{"compound": "adsorbed N₂H₄ on Mo(110)", "method": "r²SCAN+rVV10//rev-vdW-DF2", "remark": "the same calculation in rev-vdW-DF2 missed its lab check on binding energies", "harmonic free energy of adsorption at 10 Pa (200 °C) [eV]": -0.59, "harmonic free energy of adsorption at 10 Pa (300 °C) [eV]": -0.33, "harmonic free energy of adsorption at 10 Pa (400 °C) [eV]": -0.08}